GGA-PBE gives NbRu (P4/mmm, #123) (uniaxial strain ∥ [110]: -2.4%) (remark: doubtful) an energy relative to the unstrained cell of 4.843 meV/atom. PBEsol+D3(BJ) predicts that a two-dimensional (2D) nanosheet of BiSbTe₃ (in-plane ε_xx = ε_yy = -0.5%) has an energy relative to the unstrained cell of 0.415 meV/atom and a mean in-plane stress, positive in tension of -0.405 N/m. PET-OMat-S+D3(BJ) (machine-learned potential) predicts that InGa₃Al₂As₆ (C2, #5) (applied [001]–[010] shear of +1.8%) has an energy relative to the unstrained cell of 1.159 meV/atom and a shear stress of 0.863 GPa. SevenNet-0 (machine-learned potential) gives In₅AlN₃As₃ (Cm, #8) (uniaxial strain ∥ [010]: +0.75%) an energy relative to the unstrained cell of 0.160 meV/atom and a uniaxial stress, positive in tension of 0.329 GPa. GGA-PBEsol predicts that CdSb-type zinc monoantimonide (uniaxial strain ∥ [100]: -1%) has an energy relative to the unstrained cell of 0.593 meV/atom and a uniaxial stress, positive in tension of -0.796 GPa. MACE-MPA-0 (machine-learned potential) predicts that CoNi₆Cu (P4/mmm, #123) (uniaxial strain ∥ [001]: +0.8%) has an energy relative to the unstrained cell of 0.345 meV/atom and a uniaxial stress, positive in tension of 1.256 GPa. optB88-vdW predicts that CuAu-ordered Ga₂SbAs (P-4m2, #115) ((100) biaxial strain, ε = -0.8%) has an energy relative to the unstrained cell of 1.174 meV/atom and a mean in-plane stress, positive in tension of -0.899 GPa. PET-OMat-S (machine-learned potential) gives TiAs (Fm-3m) (-3% biaxial strain in the (001) plane) an energy relative to the unstrained cell of 31.90 meV/atom and a mean in-plane stress, positive in tension of -10.49 GPa. PET-OMAD-S (machine-learned potential) predicts that ZrNbCN (P4mm, #99) ((001) biaxial strain, ε = +1.5%) has an energy relative to the unstrained cell of 9.317 meV/atom and a mean in-plane stress, positive in tension of 8.383 GPa. GGA-PBE gives rock-salt aluminum nitride ((111) biaxial strain, ε = -1%) an energy relative to the unstrained cell of 3.758 meV/atom and a mean in-plane stress, positive in tension of -7.298 GPa. GGA-PBEsol gives Ni₃Cu₂Al₅ (P4/mmm, #123) (under uniaxial strain of +3% in the [110] direction, other dimensions fixed) an energy relative to the unstrained cell of 9.019 meV/atom and a uniaxial stress, positive in tension of 7.454 GPa. LDA gives B₄As₃Sb (Cm, #8) ((001) biaxial strain, ε = -1%) an energy relative to the unstrained cell of 2.939 meV/atom and a mean in-plane stress, positive in tension of -3.268 GPa. PW91 gives ScInN2 (P4/mmm) (-1% uniaxial strain along [110]) an energy relative to the unstrained cell of 0.980 meV/atom and a uniaxial stress, positive in tension of -2.477 GPa. MACE-MPA-0+D3(BJ) (machine-learned potential) predicts that Y3In4AlN8 (C222) (+4.5% uniaxial strain along [100], other dimensions held) has an energy relative to the unstrained cell of 19.73 meV/atom and a uniaxial stress, positive in tension of 10.19 GPa. PET-OMAD-S (machine-learned potential) predicts that CsOs₂O₆ (Fd-3m, #227) ((001) biaxial strain, ε = -3%) has an energy relative to the unstrained cell of 21.31 meV/atom and a mean in-plane stress, positive in tension of -7.994 GPa. PBE+D3(BJ) gives 1T-tin diselenide (P-3m1, #164) (applied [11-20]–[1-100] shear of +2.25%) an energy relative to the unstrained cell of 1.514 meV/atom and a shear stress of 0.850 GPa. PET-OMat-S (machine-learned potential) predicts that ScNbO4 (Cmmm) (+2.4% shear strain between [100] and [001]) has an energy relative to the unstrained cell of 2.618 meV/atom and a shear stress of 2.814 GPa. GGA-PBE predicts that Ru₂Ir₂Cu₃Al₇ (P4mm, #99) (+2.4% (100) biaxial strain, out-of-plane dimension fixed) (remark: doubtful) has an energy relative to the unstrained cell of 16.38 meV/atom. SevenNet-l3i5 (machine-learned potential) gives Mg₃CTe (Pm-3m, #221) ((001) biaxial strain, ε = -1.2%) an energy relative to the unstrained cell of 2.632 meV/atom and a mean in-plane stress, positive in tension of -1.961 GPa. rigid-ion Morse (force field) gives ZnSnO₃ (zinc metastannate) (R32, #155) ((0001) biaxial strain, ε = -1.2%) an energy relative to the unstrained cell of 3.230 meV/atom and a mean in-plane stress, positive in tension of -3.942 GPa. r²SCAN predicts that Na₂CO₃ (sodium carbonate) (C2/m, #12) ((001) biaxial strain, ε = +1.5%) has an energy relative to the unstrained cell of 1.954 meV/atom and a mean in-plane stress, positive in tension of 1.815 GPa. PET-OMAD-S (machine-learned potential) predicts that CdAl4O7 (C2/c) (+1.2% uniaxial strain along [100]) has an energy relative to the unstrained cell of 0.638 meV/atom and a uniaxial stress, positive in tension of 1.381 GPa. rigid-ion Morse (force field) gives Ba₂ZrTiO₆ (P4/mmm, #123) (uniaxial strain ∥ [001]: +2%) an energy relative to the unstrained cell of 3.998 meV/atom and a uniaxial stress, positive in tension of 4.519 GPa. GGA-PBE predicts that Sc₄In₃N₇ (R-3m, #166) ((0001) biaxial strain, ε = -2%) has an energy relative to the unstrained cell of 13.77 meV/atom and a mean in-plane stress, positive in tension of -9.155 GPa.